HfZrO4 (HZO) (space group Pc, no. 7), tantalum-gallium pair (Ta(Hf)–Ga(Hf)), polar orthorhombic phase, Hf and Zr in alternate (001) planes, charge -2 by r2SCAN meta-GGA (remark: such values missed their lab check) → initial-state O 1s binding-energy shift from the perfect crystal (one atom 5.9 Å from the defect's centre) -0.45 eV
monoclinic HfO2 (space group P21/c), C on O's site next to Y on Hf's site, charge +3, on the O site with 3 Hf at 2.04 to 2.14 Å by r2SCAN meta-GGA (remark: such values missed their lab check) → initial-state O 1s binding-energy shift from the perfect crystal (one atom 1.5 Å from the defect's centre) 3.18 eV, initial-state O 1s binding-energy shift from the perfect crystal (one atom 2.2 Å from the defect's centre) 0.65 eV, initial-state O 1s binding-energy shift from the perfect crystal (one atom 2.3 Å from the defect's centre) 0.49 eV, initial-state O 1s binding-energy shift from the perfect crystal (one atom 2.5 Å from the defect's centre) 3.23 eV, initial-state O 1s binding-energy shift from the perfect crystal (one atom 3.0 Å from the defect's centre) 0.46 eV, initial-state O 1s binding-energy shift from the perfect crystal (one atom 3.1 Å from the defect's centre) 0.56 eV
monoclinic zirconium dioxide, silicon-chlorine pair (Si(Zr)–Cl(O)), charge +1, on the O site with 3 Zr at 2.05 to 2.16 Å by r2SCAN meta-GGA (remark: such values missed their lab check) → initial-state O 1s binding-energy shift from the perfect crystal (one atom 5.3 Å from the defect's centre) 0.32 eV, initial-state O 1s binding-energy shift from the perfect crystal (one atom 5.5 Å from the defect's centre) 0.33 eV
HfSiO4 (hafnium orthosilicate) (space group I4_1/amd, no. 141), vacancy-silicon pair (v(O)–Si(Hf)), charge 0 by r2SCAN meta-GGA (remark: such values missed their lab check) → initial-state O 1s binding-energy shift from the perfect crystal (one atom 1.7 Å from the defect's centre) 0.75 eV, initial-state O 1s binding-energy shift from the perfect crystal (mean over 2 atoms 2.0 Å from the defect's centre) 0.74 eV, initial-state O 1s binding-energy shift from the perfect crystal (mean over 2 atoms 2.7 Å from the defect's centre) -0.89 eV, initial-state O 1s binding-energy shift from the perfect crystal (one atom 2.8 Å from the defect's centre) 0.98 eV, initial-state O 1s binding-energy shift from the perfect crystal (one atom 2.9 Å from the defect's centre) 1.14 eV, initial-state O 1s binding-energy shift from the perfect crystal (mean over 2 atoms 3.3 Å from the defect's centre) 0.03 eV
A-lanthana, strontium-fluorine pair (Sr(La)–F(O)), charge 0, on the O site with 6 La at 2.73 Å by r2SCAN meta-GGA (remark: such values missed their lab check) → initial-state O 1s binding-energy shift from the perfect crystal (mean over 2 atoms 5.4 Å from the defect's centre) 0.08 eV, initial-state O 1s binding-energy shift from the perfect crystal (one atom 6.4 Å from the defect's centre) 0.08 eV
β-gallium(III) oxide (space group C2/m, no. 12), oxygen-hafnium pair (O(i)–Hf(Ga)), charge -1, on the Ga site with 6 O at 1.94 to 2.07 Å by r2SCAN meta-GGA (remark: such values missed their lab check) → initial-state O 1s binding-energy shift from the perfect crystal (mean over 2 atoms 3.1 Å from the defect's centre, the higher in value of 2 sorts there) -0.46 eV, initial-state O 1s binding-energy shift from the perfect crystal (mean over 2 atoms 3.6 Å from the defect's centre) -0.49 eV
sapphire (aluminum oxide), fluorine-chlorine pair (F(O)–Cl(O)), charge -2 by r2SCAN meta-GGA (remark: such values missed their lab check) → initial-state O 1s binding-energy shift from the perfect crystal (one atom 3.3 Å from the defect's centre) -1.96 eV, initial-state O 1s binding-energy shift from the perfect crystal (one atom 3.6 Å from the defect's centre) -1.37 eV
rhombohedral LAO, strontium-magnesium pair (Sr(La)–Mg(Al)), charge 0 by r2SCAN meta-GGA (remark: such values missed their lab check) → initial-state O 1s binding-energy shift from the perfect crystal (one atom 4.2 Å from the defect's centre) -0.12 eV, initial-state O 1s binding-energy shift from the perfect crystal (one atom 4.3 Å from the defect's centre) -0.03 eV, initial-state O 1s binding-energy shift from the perfect crystal (one atom 5.0 Å from the defect's centre) 0.31 eV